DFT results

[MACE-MPA-0 (machine-learned potential)] Ba2MgInAu4Zn4 (C2/m): vt (polycrystal) = 1.509 km/s, θD^el = 176.1 K
[PET-MAD-S 1.6 (machine-learned potential)] ordered RaBe2As0.5P1.5 (Amm2): vt (polycrystal) = 2.645 km/s, θD^el = 323.4 K
[GGA-PBEsol] CsKCdO2 (C2/m): vt (polycrystal) = 1.520 km/s, θD^el = 180.2 K
[PET-OMAD-S (machine-learned potential)] Ga2Al2P3Sb (Cmm2): vt (polycrystal) = 3.183 km/s, θD^el = 375.3 K
[GGA-PBEsol] LaLuTa2O8 (C2): vt (polycrystal) = 2.780 km/s, θD^el = 397.6 K
[r²SCAN] ordered Ag2TiSTe1.5Se0.5 (P1): vt (polycrystal) = 1.319 km/s, θD^el = 147.8 K
[PET-OMAD-S (machine-learned potential)] Al6AsN5 (P31m): vt (polycrystal) = 4.996 km/s, θD^el = 723.7 K
[GGA-PBEsol] KLi2F3 (Immm): vt (polycrystal) = 3.217 km/s, θD^el = 472.9 K
[HSEsol] ZnAgIn2Al6 (Amm2): vt (polycrystal) = 2.418 km/s, θD^el = 301.1 K
[GGA-PBEsol] Ti3Mn (Immm): vt (polycrystal) = 3.464 km/s, θD^el = 470.4 K
[PET-OMAD-S (machine-learned potential)] AlIn5As6 (P-31m): vt (polycrystal) = 1.573 km/s, θD^el = 188.1 K
[GGA-PBEsol] Y2VCu3 (R-3m): vt (polycrystal) = 2.072 km/s, θD^el = 269.5 K
[GGA-PBEsol] Ga5AlP3As3 (P3m1): vt (polycrystal) = 3.231 km/s, θD^el = 384.5 K
[GGA-PBEsol] As2SSe2 (Immm): vt (polycrystal) = 2.365 km/s, θD^el = 282.1 K
[PET-MAD-S 1.6 (machine-learned potential)] ordered Rb0.5K0.5ZnF3 (Fm-3m): vt (polycrystal) = 2.957 km/s, θD^el = 412.3 K
[GGA-PBEsol] FeCo2NiN (P4/mmm): vt (polycrystal) = 3.683 km/s, θD^el = 569.0 K
[PET-OMat-S (machine-learned potential)] Hf2ZrCo3Zn3In3 (Imm2): vt (polycrystal) = 1.975 km/s, θD^el = 260.6 K
[MACE-MPA-0 (machine-learned potential)] BeInAlSe2S2 (C2): vt (polycrystal) = 2.521 km/s, θD^el = 293.2 K
[GGA-PBEsol] Mo2PtCo (Pmm2): vt (polycrystal) = 3.344 km/s, θD^el = 462.6 K
[r²SCAN] ordered Cd0.5Zn0.5Se0.75Te0.25 (C2): vt (polycrystal) = 1.935 km/s, θD^el = 215.2 K
[r²SCAN] In2PbI5Cl (P1): vt (polycrystal) = 0.872 km/s, θD^el = 84.50 K
[GGA-PBEsol] Fe2Co3Pt (P4mm) (remark: doubtful: it relaxed to a cell whose proportions differ from the given one's by over 8%): vt (polycrystal) = 2.816 km/s, θD^el = 414.4 K
[GGA-PBEsol] PbLaO2F (P21/m): vt (polycrystal) = 1.747 km/s, θD^el = 215.7 K
[MACE-MPA-0 (machine-learned potential)] SrCaNi2Ag2Si4 (C222): vt (polycrystal) = 2.851 km/s, θD^el = 361.1 K
[PET-OMat-S (machine-learned potential)] ordered Y2Se0.5S2.5 (Cm): vt (polycrystal) = 2.767 km/s, θD^el = 306.4 K
[PET-OMat-S (machine-learned potential)] V3CrMo (Cmcm): vt (polycrystal) = 2.213 km/s, θD^el = 314.2 K
[GGA-PBEsol] ordered LaSn0.5Si1.5Sb (Fmmm): vt (polycrystal) = 2.302 km/s, θD^el = 268.8 K
[GGA-PBEsol] NbCo5 (P-62m): vt (polycrystal) = 3.320 km/s, θD^el = 493.6 K
[MACE-MPA-0 (machine-learned potential)] Be3Zn3Te4Se2 (P1): vt (polycrystal) = 2.401 km/s, θD^el = 275.6 K
[r²SCAN] ZnCo2In (P4/mmm): vt (polycrystal) = 2.978 km/s, θD^el = 419.3 K
[MACE-MPA-0 (machine-learned potential)] Ta7NbPt2 (Amm2): vt (polycrystal) = 1.871 km/s, θD^el = 241.5 K
[PET-OMAD-S (machine-learned potential)] PdPt5Ag2 (P2/m): vt (polycrystal) = 1.800 km/s, θD^el = 243.9 K